According to TASK on r2SCAN geometries, In₂O₃:Ta (Ia-3, [Ta] = 4.8×10²⁰ cm⁻³, 1.56% of In sites) (neutral dopants periodically arranged on sites of symmetry 2 with 6-fold oxygen coordination, undoped lattice constants from r2SCAN, SOC omitted) (remark: not checked against measurements; another form is close in energy, and other methods may prefer it) has a ⟨E⟩ − E_VBM of the lowest Ta d conduction-band level of 4.66 eV, an Ed,min − EV for the lowest Ta d level in the conduction band of 4.51 eV, an upper edge of the lowest Ta d resonance inside the conduction band, referenced to the VBM of 4.98 eV, an electron filling of the lowest Ta d-derived level in the conduction band of 0.0 % and a Ta contribution to the lowest Ta d level in the conduction band of 46 %.